Formula & Symmetry & Case & Functional & Result \\
\hline
IrRu & Pmma, No. 51 & (001) surface plane, 14.1 Å thin film & r2SCAN+rVV10 & D(E) averaged from about 0.2 eV below to about 0.2 eV above E$_F$ 1.002 states/eV per atom \\
LiCl & - & (110) film, about 12 Å thick & PBEsol+D3(BJ) & CBM depth below vacuum 2.00 eV \\